First-principles data

Within r²SCAN+rVV10, one CO molecule in SiO2 glass of ordinary density modelled by the bond-switching method (at one cell's bottleneck, in a ring of 10 Si and 10 O atoms, centred 2.5 Å from the nearest atom of the undisturbed glass, closest contact O to O 2.68 Å) (remark: the glass is a bond-switching model) is found to have a hop distance over the barrier of 5.3 Å, a max. net displacement of a matrix atom in the diffusion jump of 0.1 Å, a single-hop migration barrier from the shallower site (coarser settings) of 0.24 eV and a hopping barrier for that one jump from its deeper minimum, using coarser settings of 0.45 eV.
Within r²SCAN+rVV10, one CO molecule in porous organosilicate glass (SiCOH) with two methyl groups to three Si (modelled as Si27C18O45H54) (at one cell's bottleneck, centred 3.03 Å from the nearest atom of the undisturbed glass, closest contact O to H 2.97 Å) (remark: the glass is a bond-switching model; the gas only turns or shifts at the saddle; the top is approximate, as no saddle converged) is found to have a hop distance over the barrier of 0.3 Å, a max. net displacement of a matrix atom in the diffusion jump of 0.1 Å, a single-hop migration barrier from the shallower site (coarser settings) of 0.04 eV and a hopping barrier for that one jump from its deeper minimum, using coarser settings of 0.04 eV.